Calculations on Bi2ZnCrO6 (space group Cm) with r2SCAN+U yield a bulk over shear modulus of 2.23, a longitudinal sound speed of 4.28 km/s, a transverse sound speed of 2.27 km/s, a mean sound speed of 2.53 km/s, a Debye temperature of 322 K and a minimum lattice thermal conductivity of 0.89 W/(m K).

With DFT (r2SCAN), we obtain for Cu3NiS4 (space group I-42m) an electrons per atom (filled shells, Cu 3d) of 9.5, a band centre from the Fermi level (filled shells, Cu 3d) of -2.67 eV, an electrons per atom (filled shells, Ni 3d) of 8.5, a band centre from the Fermi level (filled shells, Ni 3d) of -2.76 eV, an electrons per atom (filled shells, S 3p) of 4.8 and a band centre from the Fermi level (filled shells, S 3p) of -3.77 eV.

With r2SCAN + SOC, we obtain for RbScSn2F8 (space group P-1) a valence spin splitting of 0.00 meV, a valence spin splitting coefficient α of 0.00 eV Å, a conduction spin splitting of 0.00 meV and a conduction spin splitting coefficient α of 0.00 eV Å.

Calculations on YMnC2 (space group P63/mmc) with DFT (r2SCAN) yield a largest spin moment within a sphere of 2.94 μB.

Calculations on K2MoCl2F4 (space group C2/m) with r2SCAN+U yield a field gradient Vzz (K) of 1.18 ×10²¹ V/m², a field gradient's asymmetry (K) of 0.09, a quadrupole coupling size (K) of 1.73 MHz, a highest NQR line (K) of 0.864 MHz, a field gradient Vzz (Mo) of -6.95 ×10²¹ V/m² and a field gradient's asymmetry (Mo) of 0.36.

Calculations on Ti3SnB (space group P6_3/mmc) with DFT (r2SCAN) yield a formation energy of -0.55 eV/atom.

With DFT (r2SCAN), we obtain for Pt2As2O7 (space group Fd-3m) a bulk over shear modulus of 2.07, a longitudinal sound speed of 6.29 km/s, a transverse sound speed of 3.41 km/s, a mean sound speed of 3.81 km/s, a Debye temperature of 504 K and a minimum lattice thermal conductivity of 1.4 W/(m K).

Calculations on Rb2NaAlSb2 (space group Ibam) with hybrid DFT (HSE06) yield a calculated band gap of 1.71 eV.

With DFT (r2SCAN), we obtain for Sc4GaS3 (space group I4/mmm) a plasma frequency of 3.37 eV, a rms Fermi velocity of 5.79 ×10⁵ m/s, a resistivity times mean free path of 26.0 ×10⁻¹⁶ Ω m², a lowest plasma frequency of 3.19 eV, a highest plasma frequency of 3.46 eV and a resistivity times mean free path along best axis of 25.0 ×10⁻¹⁶ Ω m².

Calculations on Tl3CuAu2Cl9 (space group P-3m1) with r2SCAN+rVV10 yield a states at Fermi level with spin-orbit coupling of 0.17 per eV per atom.

With r2SCAN+rVV10, we obtain for C6H4IN3 (space group Cmce) a mean Bader basin volume (C) of 10.9 Å³, a mean Bader basin volume (H) of 4.6 Å³, a mean Bader basin volume (N) of 15.4 Å³ and a mean Bader basin volume (I) of 46.5 Å³.

Calculations on HfZn3 (space group R-3m) with DFT (r2SCAN) yield a mean Bader basin volume (Hf) of 14.9 Å³ and a mean Bader basin volume (Zn) of 16.0 Å³.

With DFT (r2SCAN), we obtain for HfTaCo4 (space group F-43m) a wavelength (dip in reflectance) of 520 nm and a reflectance (dip in reflectance) of 57 %.

Calculations on Cs4Np3Si4O17 (space group C2/m) with r2SCAN+U yield an electrons per atom (filled shells, Si 3p) of 0.9, a band centre from the valence band top (filled shells, Si 3p) of -5.06 eV, an electrons per atom (filled shells, O 2p) of 4.9 and a band centre from the valence band top (filled shells, O 2p) of -3.33 eV.

Calculations on Y2Ni2In (space group P4/mbm) with DFT (r2SCAN) yield an electrons per atom (filled shells, Y 4d) of 2.2, a band centre from the Fermi level (filled shells, Y 4d) of -2.16 eV, an electrons per atom (filled shells, Ni 3d) of 8.9, a band centre from the Fermi level (filled shells, Ni 3d) of -1.72 eV, an electrons per atom (filled shells, In 5s) of 1.2 and a band centre from the Fermi level (filled shells, In 5s) of -5.94 eV.

Calculations on RbCeSn2Br8 (space group P-1) with r2SCAN+U shifted to the HSE06 gap yield an onset of direct absorption at 1 per μm of 4.38 eV, a calculated onset above band gap of 0.71 eV, an onset of direct absorption at 10 per μm of 5.19 eV, a direct absorption at 589 nm of 0.00 per μm and an efficiency of an ideal solar cell 0.5 μm thick by direct absorption of 0.0 %.

With r2SCAN+rVV10, we obtain for Ag2HgBr3Cl (space group Cm) a distance to the next valence band of 0.06 eV.

Calculations on MnIn2F8 (space group C2/m) with r2SCAN+U yield an energy above hull of 21 meV/atom and a density of 4.90 g/cm³.

With r2SCAN+rVV10, we obtain for the 119Sn Mössbauer resonance in RaSnF4 (space group P4/nmm) an isomer shift against CaSnO3 or SnO2 (Sn) of 3.29 mm/s, a quadrupole splitting (Sn) of 2.07 mm/s, a field gradient Vzz (Sn) of -25.0 ×10²¹ V/m² and a field gradient's asymmetry (Sn) of 0.00.

Calculations on NaNpPo2 (space group R-3m) with r2SCAN+rVV10 yield a field gradient Vzz (Na) of -0.028 ×10²¹ V/m², a field gradient's asymmetry (Na) of 0.00, a quadrupole coupling size (Na) of 0.070 MHz, a highest NQR line (Na) of 0.035 MHz, a field gradient Vzz (Po) of 3.53 ×10²¹ V/m² and a field gradient's asymmetry (Po) of 0.00.

Calculations on AgAu7Ga2 (space group I4/mmm) with DFT (r2SCAN) yield a permittivity at 633 nm (ε1) of -19 and a permittivity at 633 nm (ε2) of 5.3.

With DFT (r2SCAN), we obtain for V2MoNi (space group P4/mmm) a magnetisation of 0.36 T and a spin polarisation at Fermi level of 27 %.

With DFT (r2SCAN), we obtain for CaRu3B2 (space group P6/mmm) an interband ε2 (3 eV) of 9.7 and an interband ε2 (5 eV) of 7.7.

With DFT (r2SCAN), we obtain for Ba9Sr2Ca (space group P4/mmm) a formation energy of -0.01 eV/atom.